HF-loaded (1.0 per nm²) GaN(10$\bar{1}$0) with one NH$_2$ bound to each top Ga and one H bound to each top N, 0.99 nm² surface cell / r²SCAN+rVV10 / shift of the vacuum level from the unmodified surface (against the potential deep in the slab): 0.29 eV
diamond(111), with one H on each top C atom, after adsorbing 18.3 O per nm², 0.88 nm² surface cell / rev-vdW-DF2//r²SCAN+rVV10 (remark: r2SCAN+rVV10 missed its lab check on level shifts) / shift of the vacuum level from the unmodified surface (against the potential deep in the slab): 1.87 eV